Computed values

crystal & space group & method & G-modulus [GPa] & E-modulus [GPa] \\
\hline
LuSb24As7S48 & Cm & r²SCAN+D4 & 15 & 38 \\
L10 MnPd & P4/mmm, no. 123 & DFT-r2SCAN & 73 & 188 \\
wurtz-kesterite Li$_2$ZnSnS$_4$ & - & DFT-r2SCAN & 20 & 52 \\
Cs$_3$GeSe$_3$ & C2/c, no. 15 & r²SCAN+rVV10 & 10 & 26 \\
Cu2CdGeS4 & I-42m & DFT-r2SCAN & 30 & 79 \\
Bi$_2$Nb$_3$S$_6$ & P6$_3$/mcm, no. 193 & DFT-r2SCAN & 27 & 73 \\
CuHg$_2$GaTe$_4$ & I$\bar{4}$2m, no. 121 & r²SCAN+rVV10 & 18 & 49 \\
Sc$_4$TaN$_5$ & P6$_3$/mmc, no. 194 & r²SCAN+rVV10 & 189 & 452 \\
CaTi2O4 & Cmcm & DFT-r2SCAN & 98 & 252 \\
La$_2$Rh$_6$P & Fm$\bar{3}$m, no. 225 & DFT-r2SCAN & 38 & 105 \\
SrLa$_2$WO$_7$ & P2$_1$/c, no. 14 & r²SCAN+rVV10 & 34 & 93 \\
HfTaB2 & Pmmn & DFT-r2SCAN & 182 & 435 \\